V_O + N near the interface of a-Al2O3 on a-InGa3Zn2O8 (4.9 Å from interface 1 on the amorphous InGa3Zn2O8 side) was studied in HISS (remark: one site in one model; the defect moves or rebonds away from this site; a nearby site is lower; a lower state of another sort isn't counted; includes a wider rearrangement of the stack; its depth differs with its charge; the same calculation in HSE06 missed its lab check), where its thermodynamic charge-state transition energy (+5/+3) measured from the valence band top of amorphous InGa3Zn2O8 equals 1.47 eV.